Within r2SCAN shifted to the HSE06 gap, Y3CuSiS7 (space group P63) is found to have a refractive index n (λ → ∞) of 2.56, a high-frequency dielectric constant of 6.54, an index of refraction at 589 nm of 2.70, a birefringence Δn at long wavelengths of 0.070, a Δn at 589 nm of 0.094 and an Abbe number V_d of 14.
Nb3TeICl6 (space group P3m1, trigonal) was studied in r2SCAN+rVV10 shifted to the HSE06 gap, where its refractive index n (λ → ∞) equals 2.58, its high-frequency dielectric constant equals 6.65, its index of refraction at 589 nm equals 2.52, its birefringence Δn at long wavelengths equals 0.255, its Δn at 589 nm equals 0.408 and its photon energy hν at the 1 per micron onset of direct absorption equals 1.57 eV.
Within r2SCAN+rVV10 shifted to the HSE06 gap, C10H10N4PtS4 (space group P-1, triclinic) is found to have a refractive index n (λ → ∞) of 2.36, a high-frequency dielectric constant of 5.57, an index of refraction at 589 nm of 1.97, a birefringence Δn at long wavelengths of 0.534, a Δn at 589 nm of 1.683 and a photon energy hν at the 1 per micron onset of direct absorption of 0.91 eV.
barium gallium molybdenum oxide (Ba2GaMoO6) (space group I4/mmm, tetragonal) was studied in r2SCAN+U shifted to the HSE06 gap, where its refractive index n (λ → ∞) equals 2.25, its high-frequency dielectric constant equals 5.05, its index of refraction at 589 nm equals 2.34, its birefringence Δn at long wavelengths equals 0.098, its Δn at 589 nm equals 0.113 and its photon energy hν at the 1 per micron onset of direct absorption equals 3.21 eV.
Na2Co5Mo4O16Cl4 (space group P-1, triclinic) was studied in r2SCAN+U shifted to the HSE06 gap, where its refractive index n (λ → ∞) equals 1.99, its high-frequency dielectric constant equals 3.97, its index of refraction at 589 nm equals 2.05, its birefringence Δn at long wavelengths equals 0.006, its Δn at 589 nm equals 0.004 and its Abbe number V_d equals 21.
Within r2SCAN shifted to the HSE06 gap, cesium lithium ruthenium fluoride (CsLiRuF6) (space group P312, trigonal) is found to have a refractive index n (λ → ∞) of 1.51, a high-frequency dielectric constant of 2.29, an index of refraction at 589 nm of 1.53, a birefringence Δn at long wavelengths of 0.007, a Δn at 589 nm of 0.009 and a photon energy hν at the 1 per micron onset of direct absorption of 2.58 eV.
C11H9F3RuS (space group P-1, triclinic) was studied in r2SCAN+rVV10 shifted to the HSE06 gap, where its refractive index n (λ → ∞) equals 1.78, its high-frequency dielectric constant equals 3.18, its index of refraction at 589 nm equals 1.82, its birefringence Δn at long wavelengths equals 0.223, its Δn at 589 nm equals 0.257 and its Abbe number V_d equals 34.
LiErSeS (space group R3m, rhombohedral) was studied in r2SCAN shifted to the HSE06 gap, where its refractive index n (λ → ∞) equals 2.39, its high-frequency dielectric constant equals 5.70, its index of refraction at 589 nm equals 2.52, its birefringence Δn at long wavelengths equals 0.103, its Δn at 589 nm equals 0.135 and its Abbe number V_d equals 14.
Mg2GaSbN4 (space group Pmn21) was studied in r2SCAN shifted to the HSE06 gap, where its refractive index n (λ → ∞) equals 2.21, its high-frequency dielectric constant equals 4.87, its index of refraction at 589 nm equals 2.31, its birefringence Δn at long wavelengths equals 0.045, its Δn at 589 nm equals 0.068 and its photon energy hν at the 1 per micron onset of direct absorption equals 2.68 eV.
Within r2SCAN+rVV10 shifted to the HSE06 gap, PdGeTe3 (space group C2/m, monoclinic) is found to have a refractive index n (λ → ∞) of 3.71, a high-frequency dielectric constant of 13.8, an index of refraction at 589 nm of 4.38, a birefringence Δn at long wavelengths of 0.392, a Δn at 589 nm of 1.959 and a photon energy hν at the 1 per micron onset of direct absorption of 1.07 eV.
C9H12N2O7S (space group P-1) was studied in r2SCAN+rVV10 shifted to the HSE06 gap, where its refractive index n (λ → ∞) equals 1.71, its high-frequency dielectric constant equals 2.91, its index of refraction at 589 nm equals 1.74, its birefringence Δn at long wavelengths equals 0.316, its Δn at 589 nm equals 0.354 and its Abbe number V_d equals 25.
Within r2SCAN+rVV10 shifted to the HSE06 gap, copper tungsten telluride (Cu2WTe4) (space group P-42m, tetragonal) is found to have a refractive index n (λ → ∞) of 3.23, a high-frequency dielectric constant of 10.4, an index of refraction at 589 nm of 4.56, a birefringence Δn at long wavelengths of 0.141, a Δn at 589 nm of 0.446 and a photon energy hν at the 1 per micron onset of direct absorption of 1.56 eV.
Within r2SCAN shifted to the HSE06 gap, silver rhodium fluoride (AgRhF6) (space group P-1, triclinic) is found to have a refractive index n (λ → ∞) of 2.83, a high-frequency dielectric constant of 8.02, an index of refraction at 589 nm of 1.84, a birefringence Δn at long wavelengths of 0.858, a Δn at 589 nm of 0.922 and a photon energy hν at the 1 per micron onset of direct absorption of 1.58 eV.
Within r2SCAN shifted to the HSE06 gap, magnesium gallium chromium sulfide (Mg2Ga3CrS8) (space group R-3m, rhombohedral) is found to have a refractive index n (λ → ∞) of 2.52, a high-frequency dielectric constant of 6.36, an index of refraction at 589 nm of 2.69, a birefringence Δn at long wavelengths of 0.055, a Δn at 589 nm of 0.080 and a photon energy hν at the 1 per micron onset of direct absorption of 2.94 eV.
magnesium manganese chloride (MgMn5Cl12) (space group C2/m, monoclinic) was studied in r2SCAN+U+rVV10 shifted to the HSE06 gap, where its refractive index n (λ → ∞) equals 1.80, its high-frequency dielectric constant equals 3.24, its index of refraction at 589 nm equals 1.83, its birefringence Δn at long wavelengths equals 0.043, its Δn at 589 nm equals 0.046 and its Abbe number V_d equals 42.
Cs3VCl7 (space group P4/mbm) was studied in r2SCAN+U+rVV10 shifted to the HSE06 gap, where its refractive index n (λ → ∞) equals 1.85, its high-frequency dielectric constant equals 3.42, its index of refraction at 589 nm equals 2.01, its birefringence Δn at long wavelengths equals 0.005, its Δn at 589 nm equals 0.014 and its photon energy hν at the 1 per micron onset of direct absorption equals 2.18 eV.
Within r2SCAN shifted to the HSE06 gap, francium sodium gallium fluoride (Fr2NaGa3F12) (space group R-3m, rhombohedral) is found to have a refractive index n (λ → ∞) of 1.47, a high-frequency dielectric constant of 2.17, an index of refraction at 589 nm of 1.48, a birefringence Δn at long wavelengths of 0.008, a Δn at 589 nm of 0.008 and an Abbe number V_d of 94.
thallium manganese aluminum fluoride (TlMnAlF6) (space group P312, trigonal) was studied in r2SCAN+U shifted to the HSE06 gap, where its refractive index n (λ → ∞) equals 1.51, its high-frequency dielectric constant equals 2.27, its index of refraction at 589 nm equals 1.52, its birefringence Δn at long wavelengths equals 0.005, its Δn at 589 nm equals 0.006 and its Abbe number V_d equals 50.
Na3Cr3GeO8 (space group R-3m, rhombohedral) was studied in r2SCAN+U shifted to the HSE06 gap, where its refractive index n (λ → ∞) equals 1.88, its high-frequency dielectric constant equals 3.55, its index of refraction at 589 nm equals 1.92, its birefringence Δn at long wavelengths equals 0.160, its Δn at 589 nm equals 0.175 and its Abbe number V_d equals 37.
calcium gallium telluride (CaGa6Te10) (space group C2, monoclinic) was studied in r2SCAN+rVV10 shifted to the HSE06 gap, where its refractive index n (λ → ∞) equals 2.89, its high-frequency dielectric constant equals 8.35, its index of refraction at 589 nm equals 3.37, its birefringence Δn at long wavelengths equals 0.041, its Δn at 589 nm equals 0.100 and its photon energy hν at the 1 per micron onset of direct absorption equals 1.93 eV.
CsRbZnSn intermetallic (space group P21/m, monoclinic) was studied in r2SCAN shifted to the HSE06 gap, where its refractive index n (λ → ∞) equals 3.02, its high-frequency dielectric constant equals 9.13, its index of refraction at 589 nm equals 3.84, its birefringence Δn at long wavelengths equals 0.631, its Δn at 589 nm equals 1.250 and its photon energy hν at the 1 per micron onset of direct absorption equals 0.92 eV.
C3H7N5O6 (space group P-1, triclinic) was studied in r2SCAN+rVV10 shifted to the HSE06 gap, where its refractive index n (λ → ∞) equals 1.67, its high-frequency dielectric constant equals 2.80, its index of refraction at 589 nm equals 1.70, its birefringence Δn at long wavelengths equals 0.403, its Δn at 589 nm equals 0.441 and its Abbe number V_d equals 30.
Within r2SCAN shifted to the HSE06 gap, CsPd(SO4)2 (space group P-1, triclinic) is found to have a refractive index n (λ → ∞) of 2.36, a high-frequency dielectric constant of 5.56, an index of refraction at 589 nm of 1.50, a birefringence Δn at long wavelengths of 1.171, a Δn at 589 nm of 2.013 and a photon energy hν at the 1 per micron onset of direct absorption of 1.28 eV.
Within r2SCAN shifted to the HSE06 gap, zinc platinum fluoride (ZnPtF6) (space group R-3, rhombohedral) is found to have a refractive index n (λ → ∞) of 1.72, a high-frequency dielectric constant of 2.97, an index of refraction at 589 nm of 1.75, a birefringence Δn at long wavelengths of 0.021, a Δn at 589 nm of 0.025 and an Abbe number V_d of 33.
Within r2SCAN shifted to the HSE06 gap, strontium titanium niobium oxide (Sr4Ti3Nb2O15) (space group R-3m, rhombohedral) is found to have a refractive index n (λ → ∞) of 2.23, a high-frequency dielectric constant of 4.98, an index of refraction at 589 nm of 2.33, a birefringence Δn at long wavelengths of 0.005, a Δn at 589 nm of 0.005 and an Abbe number V_d of 17.
Ga8O5(BO4)(BO3)3 (space group Cm, monoclinic) was studied in r2SCAN shifted to the HSE06 gap, where its refractive index n (λ → ∞) equals 1.68, its high-frequency dielectric constant equals 2.84, its index of refraction at 589 nm equals 1.70, its birefringence Δn at long wavelengths equals 0.042, its Δn at 589 nm equals 0.043 and its Abbe number V_d equals 62.
Within r2SCAN shifted to the HSE06 gap, potassium barium plutonium oxide (K3BaPu2O9) (space group Cm, monoclinic) is found to have a refractive index n (λ → ∞) of 2.06, a high-frequency dielectric constant of 4.22, an index of refraction at 589 nm of 2.16, a birefringence Δn at long wavelengths of 0.035, a Δn at 589 nm of 0.039 and a photon energy hν at the 1 per micron onset of direct absorption of 2.68 eV.
Within r2SCAN+U+rVV10 shifted to the HSE06 gap, potassium calcium chromium chloride (KCaCrCl6) (space group P-31c, trigonal) is found to have a refractive index n (λ → ∞) of 1.70, a high-frequency dielectric constant of 2.90, an index of refraction at 589 nm of 1.73, a birefringence Δn at long wavelengths of 0.018, a Δn at 589 nm of 0.020 and an Abbe number V_d of 30.
Ba3Al2O5Cl2 (space group I213, cubic) was studied in r2SCAN shifted to the HSE06 gap, where its refractive index n (λ → ∞) equals 1.74, its high-frequency dielectric constant equals 3.04, its index of refraction at 589 nm equals 1.77, its Abbe number V_d equals 50, its photon energy hν at the 1 per micron onset of direct absorption equals 6.28 eV and its calculated E_onset − E_g equals 0.41 eV.
Within r2SCAN+rVV10 shifted to the HSE06 gap, AuSe6Cl2 (space group P-1, triclinic) is found to have a refractive index n (λ → ∞) of 2.98, a high-frequency dielectric constant of 8.90, an index of refraction at 589 nm of 2.84, a birefringence Δn at long wavelengths of 0.965, a Δn at 589 nm of 0.817 and a photon energy hν at the 1 per micron onset of direct absorption of 1.15 eV.
Within r2SCAN shifted to the HSE06 gap, lanthanum titanium sulfide (La6Ti3S14) (space group P3, trigonal) is found to have a refractive index n (λ → ∞) of 2.79, a high-frequency dielectric constant of 7.77, an index of refraction at 589 nm of 2.59, a birefringence Δn at long wavelengths of 0.137, a Δn at 589 nm of 0.175 and a photon energy hν at the 1 per micron onset of direct absorption of 1.10 eV.
Within r2SCAN+rVV10 shifted to the HSE06 gap, Rb2PuBr2Cl4 (space group C2/m, monoclinic) is found to have a refractive index n (λ → ∞) of 1.77, a high-frequency dielectric constant of 3.13, an index of refraction at 589 nm of 1.82, a birefringence Δn at long wavelengths of 0.066, a Δn at 589 nm of 0.089 and an Abbe number V_d of 17.